{"compound": "Hg4Sn3", "space_group": "R-3m", "method": "r2SCAN, from the Fermi surface", "⟨ωp⟩ [eV]": 8.11}
{"compound": "BNi4Pr", "space_group": "P6/mmm", "method": "r2SCAN, from the Fermi surface", "⟨ωp⟩ [eV]": 3.45}
{"compound": "Ba2BiCdO6", "space_group": "R-3", "method": "r2SCAN+rVV10, from the Fermi surface", "⟨ωp⟩ [eV]": 2.61}
{"compound": "rock-salt scandium monosulfide", "method": "r2SCAN, from the Fermi surface", "⟨ωp⟩ [eV]": 6.71}
{"compound": "SbSn4Te7", "space_group": "P-3m1", "method": "r2SCAN+rVV10, from the Fermi surface", "⟨ωp⟩ [eV]": 2.53}
{"compound": "GePaRu", "space_group": "Pnma", "method": "r2SCAN, from the Fermi surface", "⟨ωp⟩ [eV]": 2.00}
{"compound": "In6Sn5", "space_group": "I4/mmm", "method": "r2SCAN, from the Fermi surface", "⟨ωp⟩ [eV]": 8.62}
{"compound": "TlBa2PbO6", "space_group": "C2/m", "method": "r2SCAN+rVV10, from the Fermi surface", "⟨ωp⟩ [eV]": 2.73}
{"compound": "Nb2S", "space_group": "P4/nmm", "method": "r2SCAN, from the Fermi surface", "⟨ωp⟩ [eV]": 3.65}
{"compound": "NiTeS", "space_group": "Pnma", "method": "r2SCAN, from the Fermi surface", "⟨ωp⟩ [eV]": 2.85}
{"compound": "TaSi2 (tantalum disilicide)", "space_group": "I4/mmm", "method": "r2SCAN, from the Fermi surface", "⟨ωp⟩ [eV]": 5.88, "expt.": "TaSi2 (P6222): plasma energy = 2.7 eV (optical)"}
{"compound": "N4Zr5", "space_group": "I4/m", "method": "r2SCAN, from the Fermi surface", "⟨ωp⟩ [eV]": 3.99}
{"compound": "ZnGa4N5", "space_group": "I-4", "method": "r2SCAN, from the Fermi surface", "⟨ωp⟩ [eV]": 3.00}
{"compound": "C2TaZr", "space_group": "R-3m", "method": "r2SCAN, from the Fermi surface", "⟨ωp⟩ [eV]": 6.24}
{"compound": "Tb5BS4", "space_group": "I4/m", "method": "r2SCAN+rVV10, from the Fermi surface", "⟨ωp⟩ [eV]": 4.19}
{"compound": "VZr", "space_group": "Pm-3m", "method": "r2SCAN, from the Fermi surface", "⟨ωp⟩ [eV]": 3.33}